Simulation summary

compound & case & theory & remark & result \\
\hline
one Re atom on free-standing monolayer GaS with one S vacancy in the upper face & where it lands from above & r2SCAN+rVV10 & this method missed its lab check & h above the central plane of the sheet 2.68 Å \\
one N atom on free-standing monolayer 1H-MoS2 with O in place of one S of the upper face & where it lands from below & r2SCAN+rVV10 & - & vertical height above the monolayer's mid-plane -3.20 Å; N Bader charge -0.96 e; atomic magnetic moment of N, integrated over the PAW sphere 0.49 μ_B; smallest separation between the guest nitrogen and any sulfur atom of the host sheet 1.52 Å; largest sheet-atom displacement 0.06 Å; total magnetic moment μ$_{tot}$ (spin contribution) 1 μ_B \\